Simulation summary

(0001) hexagonal close-packed Ti surface, 6.9 Å thick film | GGA-PBEsol | surface energy γ: 2.2 J/m² [experiment: Ti (P63/mmc): mean surface energy = 1.7 J/m²]
(010) Co3Al4 surface (No. 8), 5.4 Å thick film | LDA (remark: doubtful: it includes the strain energy of another functional's geometry) | surface energy γ: 2.4 J/m²
fluorite CdF2 (Fm-3m), (111) surface, 9.3 Å film | PET-OMAD-S (machine-learned potential) | surface energy γ: 0.4 J/m²
Co3Ni2 (C2/m), (001) surface, 7.7 Å film | GGA-PBEsol | surface energy γ: 3.0 J/m²
(110) zircon-type HfSiO4 surface, 11.7 Å thick film | PET-OMat-S+D3(BJ) (machine-learned potential) | surface energy γ: 1.6 J/m²
(11-20) ZnSiN2 surface (No. 156), 7.6 Å thick film | GGA-PBEsol | surface energy γ: 1.2 J/m²
(001) B1 PbSe surface, 9.2 Å thick film | r²SCAN | surface energy γ: 0.3 J/m²
(110) Au surface, 17.3 Å thick film | EAM (force field) | surface energy γ: 1.0 J/m² [experiment: Au (Fm-3m): mean surface energy = 1.39 J/m² (at the melting point)]